tetragonal Rh5Sc2Si2Sn (#127) by r²SCAN → σ_abs/V for a small spherical nanoparticle in water at λ = 400–700 nm 15 μm²/μm³, σ_abs/V for a small spherical nanoparticle in water at λ = 700–1350 nm 4.7 μm²/μm³
monoclinic S2Se3Sn4 (#12) by r2SCAN+rVV10 → σ_abs/V for a small spherical nanoparticle in water at λ = 400–700 nm 8.9 μm²/μm³, σ_abs/V for a small spherical nanoparticle in water at λ = 700–1350 nm 8.5 μm²/μm³
ZnAl5 (P4/mmm) by r²SCAN → σ_abs/V for a small spherical nanoparticle in water at λ = 400–700 nm 3.2 μm²/μm³, σ_abs/V for a small spherical nanoparticle in water at λ = 700–1350 nm 1.0 μm²/μm³
Hf4SnC2Te (P-6m2) by r²SCAN → σ_abs/V for a small spherical nanoparticle in water at λ = 400–700 nm 17 μm²/μm³, σ_abs/V for a small spherical nanoparticle in water at λ = 700–1350 nm 6.0 μm²/μm³
monoclinic Mo3V4W4 (#12) by r²SCAN → σ_abs/V for a small spherical nanoparticle in water at λ = 400–700 nm 11 μm²/μm³, σ_abs/V for a small spherical nanoparticle in water at λ = 700–1350 nm 3.9 μm²/μm³
tetragonal Mo3Ta2 (#123) by r²SCAN → σ_abs/V for a small spherical nanoparticle in water at λ = 400–700 nm 12 μm²/μm³, σ_abs/V for a small spherical nanoparticle in water at λ = 700–1350 nm 4.2 μm²/μm³
trigonal CGe2NNb4 (#164) by r²SCAN → σ_abs/V for a small spherical nanoparticle in water at λ = 400–700 nm 13 μm²/μm³, σ_abs/V for a small spherical nanoparticle in water at λ = 700–1350 nm 3.7 μm²/μm³
tetragonal Al8Ge (#139) by r²SCAN → σ_abs/V for a small spherical nanoparticle in water at λ = 400–700 nm 2.6 μm²/μm³, σ_abs/V for a small spherical nanoparticle in water at λ = 700–1350 nm 0.92 μm²/μm³
hexagonal AsHfOs (#189) by r²SCAN → σ_abs/V for a small spherical nanoparticle in water at λ = 400–700 nm 10 μm²/μm³, σ_abs/V for a small spherical nanoparticle in water at λ = 700–1350 nm 5.0 μm²/μm³
SrCoNiAs2 (I-4m2) by r²SCAN → σ_abs/V for a small spherical nanoparticle in water at λ = 400–700 nm 26 μm²/μm³, σ_abs/V for a small spherical nanoparticle in water at λ = 700–1350 nm 9.1 μm²/μm³
MgGa2Sn2 (P4/mbm) by r²SCAN → σ_abs/V for a small spherical nanoparticle in water at λ = 400–700 nm 4.7 μm²/μm³, σ_abs/V for a small spherical nanoparticle in water at λ = 700–1350 nm 1.5 μm²/μm³
Y2Pd3Ge2 (C2/m) by r²SCAN → σ_abs/V for a small spherical nanoparticle in water at λ = 400–700 nm 16 μm²/μm³, σ_abs/V for a small spherical nanoparticle in water at λ = 700–1350 nm 5.9 μm²/μm³
La3Pd4Al4 (I-43m) by r²SCAN → σ_abs/V for a small spherical nanoparticle in water at λ = 400–700 nm 21 μm²/μm³, σ_abs/V for a small spherical nanoparticle in water at λ = 700–1350 nm 6.1 μm²/μm³
hexagonal AlC2Hf4Sn (#187) by r²SCAN → σ_abs/V for a small spherical nanoparticle in water at λ = 400–700 nm 15 μm²/μm³, σ_abs/V for a small spherical nanoparticle in water at λ = 700–1350 nm 5.7 μm²/μm³
tetragonal Ba2GePt3Sn4 (#115) by r²SCAN → σ_abs/V for a small spherical nanoparticle in water at λ = 400–700 nm 22 μm²/μm³, σ_abs/V for a small spherical nanoparticle in water at λ = 700–1350 nm 5.1 μm²/μm³
orthorhombic Bi2Ge2Mg5 (#64) by r²SCAN → σ_abs/V for a small spherical nanoparticle in water at λ = 400–700 nm 9.8 μm²/μm³, σ_abs/V for a small spherical nanoparticle in water at λ = 700–1350 nm 3.9 μm²/μm³